## Nb2Co2In [P4/mbm], +3% uniaxial strain along [100], other dimensions held
GGA-PBEsol results
D(E) averaged from about 0.2 eV below to about 0.2 eV above EF: 0.783 states/eV per atom
E_strained − E_unstrained: 10.23 meV atom⁻¹
uniaxial stress (+ tensile, − compressive): 7.322 GPa

## CdSiCl6 [R-3]
WC results
computed band gap: 2.2 eV

## B4NP2As [Pm]
GFN1-xTB (tight binding) results
remark: without LO-TO splitting
highest optical phonon frequency at Γ: 857 1/cm

## TiMoS2Te2 [P3m1]
r2SCAN+D3(BJ) results
average volume per atom: 22 Å³ per atom

## FeGe2F6 [P-1], (001)-plane biaxial strain: -2%
HSE results
computed band gap: 3.3 eV

## Ti2FePt9 [P4/mmm]
EAM (force field) results
remark: not the ground state
average volume per atom: 15 Å³ per atom

## neptunium monophosphide [Fm-3m]
PET-OMat-S (machine-learned potential) results
G_VRH: 21.10 GPa
aggregate Young's modulus Y (VRH): 57.05 GPa
elastic stiffness constant C11: 198.8 GPa
elastic stiffness constant C12: -3.01 GPa
elastic stiffness constant C44: 0.81 GPa
Poisson's ratio (Hill): 0.352

## CrMoN2 [Cm]
MACE-MPA-0 (machine-learned potential) results
bulk elastic modulus: 319 GPa

## Ru2Co3PtAl6 [P4/mmm]
GGA-PBEsol results
D(E) averaged from about 0.4 eV below to about 0.4 eV above EF: 0.539 states/eV per atom
spin polarization ratio near the Fermi energy: 2.59 %
G_VRH: 101.5 GPa
aggregate Young's modulus Y (VRH): 260.4 GPa
elastic stiffness constant C11: 280.2 GPa
elastic stiffness constant C12: 169.0 GPa

## Zr4S2Se5Te [P3m1], -0.75% biaxial strain in the (0001) plane
rev-vdW-DF2 results
average volume per atom: 25 Å³ per atom

## NbNi2Al8 [Immm], (100)-plane biaxial strain: +3%
r²SCAN results
unit cell dimension a: 3.753 Å
lattice parameter b: 7.385 Å
c-axis lattice parameter: 12.13 Å
D_calc: 4.211 g cm⁻³
average nearest-neighbour interatomic distance: 2.586 Å
min. Ni–1NN distance: 2.527 Å

## TlHgNO3Cl2 [P63/mmc]
GGA-PBEsol results
average electron effective mass: 1.18 m_0

## Li4CuBr5 [R3m]
AM05 results
remark: doubtful: it includes the strain energy of another functional's geometry
heat of formation: -1.3 eV/atom

## AgCO3 [R-3c], (0001)-plane biaxial strain: +3%
r²SCAN results
out-of-plane strain ε⊥ for the (0001) orientation: -4.535 %

## Ge6Se5Te [C2/m], under uniaxial strain of +1.5% in the [100] direction
r²SCAN results
unit cell dimension a: 13.50 Å
lattice parameter b: 4.019 Å
c-axis lattice parameter: 11.55 Å
D_calc: 5.615 g cm⁻³
average nearest-neighbour interatomic distance: 2.661 Å
min. Se–1NN distance: 2.555 Å

## Cs3ReO4 [I-42m]
r2SCAN0 results
computed Eg (direct): 4.266 eV

## Ta2AuAl [I4/mmm]
GGA-PBEsol results
D(E) averaged from about 0.2 eV below to about 0.2 eV above EF: 0.559 states/eV per atom
Fermi-surface average of vF: 4.672 10⁵ m/s
G_VRH: 54.35 GPa
aggregate Young's modulus Y (VRH): 149.1 GPa
elastic stiffness constant C11: 226.3 GPa
elastic stiffness constant C12: 216.1 GPa

## bcc argon, under an applied pressure of 2 GPa
r2SCAN+D3(BJ) results
average volume per atom: 29 Å³ per atom

## CaIn2O4 [Fd-3m]
HSEsol results
computed band gap: 3.4 eV
measured: CaIn2O4 (Pnma): band gap 3.2 eV (powder, approximate, RuO2-loaded photocatalyst)

## TaVSSe3 [P3m1]
rev-vdW-DF2 results
D(E) averaged from about 0.2 eV below to about 0.2 eV above EF: 0.587 states/eV per atom
spin polarization ratio near the Fermi energy: -4.82 %
largest on-site spin moment: 0.479 μ_B

## SrCuTeO6 [P-31c], +0.8% biaxial strain in the (0001) plane
PET-OMat-S (machine-learned potential) results
average volume per atom: 14 Å³ per atom

## MgLa2 [I4/mmm]
r²SCAN results
D(E) averaged from about 0.2 eV below to about 0.2 eV above EF: 1.131 states/eV per atom
Fermi-surface average of vF: 3.429 10⁵ m/s
G_VRH: 16.61 GPa
aggregate Young's modulus Y (VRH): 41.70 GPa
elastic stiffness constant C11: 45.87 GPa
elastic stiffness constant C12: 22.38 GPa

## CoAu5 [P4/mmm]
GGA-PBEsol results
bulk elastic modulus: 178 GPa

## C10H6Br2AgI4N2 [P-1], under an applied pressure of 1 GPa
rVV10 results
average volume per atom: 17 Å³ per atom